Crystal	Space group	System	Theory	Remark	Principal ²⁹Si hyperfine value (smallest in size) [MHz]	Principal ²⁹Si hyperfine value (middle in size) [MHz]	Principal ²⁹Si hyperfine value (largest in size) [MHz]
Si (silicon)	-	interstitial C neighboring a substitutional As impurity (Cᵢ–As(Si)), charge 0, spin 1/2, about Cs symmetry, nucleus: Si with 4 Si at 2.35 to 2.36 Å, 3.32 Å from the atom with the most spin, mean of 2 alike	DFT-HSE06	sensitive to the k-mesh; the isotropic part lacks core polarization	-28.2	-28.9	-41.2
4H-silicon carbide	#186	missing C atom neighboring a B substitutional on Si (VC–BSi), 4H polytype, charge 0, spin 1/2, on the hexagonal site of C and the quasi-cubic site of Si, about Cs symmetry, nucleus: Si with 4 C at 1.88 Å, 3.04 Å from the atom with the most spin, mean of 2 alike	DFT-HSE06	the isotropic part lacks core polarization	-23.2	-23.8	-30.0